DFT results

Within harmonic transition-state theory on rev-vdW-DF2, N2H4* → NH2NH* + H* on Mo(110) already carrying 4.5 × 10¹⁴ N(CH3)2/cm² (supercell area of 1.12 nm²) (remark: this method missed its lab check on clean surfaces' barriers; the layer rearranges into a higher form than its reference, and a lower one may exist; any barrier to entering the layer is left out) is found to have a log10 of the reaction probability per collision from the gas (300 °C, if the layer doesn't block it) of -1.0. the reaction Al(CH3)3* → Al(CH3)2* + CH3* on Ru(10-15) precovered with 2.4 Me-amd per nm² (1.69 nm² cell, Me-amd: N,N'-dimethylacetamidinate) was studied in harmonic transition-state theory on r²SCAN+rVV10//rev-vdW-DF2 (remark: the same calculation in rev-vdW-DF2 missed its lab check on clean surfaces' barriers; the barrier may be far too high, as the path may not begin at the reactant's lowest pose; any barrier to entering the layer is left out; may be too fast, as any rise to the separated fragments isn't counted), where its log10 of the reaction probability per collision from the gas (300 °C, if the layer doesn't block it) equals 0.0. the reaction Rh(EtCp)(cod)* → Rh(EtCp)* + cod* on Rh(211) precovered with 1.1 (EtCp) per nm² (1.78 nm² cell, cod: 1,5-cyclooctadiene) was studied in harmonic transition-state theory on RPBE//rev-vdW-DF2 (remark: DFT didn't follow the whole path; may be too fast, as any rise to the separated fragments isn't counted), where its log10 of the reaction probability per collision from the gas (300 °C, if the layer doesn't block it) equals -19.0.